orthorhombic NiSi (space group #62), Mg-on-Si substitution by DFT (r2SCAN) (remark: not checked against measurements) -> E_sol(Mg), μ_Mg = E_bulk(Mg), μ_Si = E_bulk(Si) 0.55 eV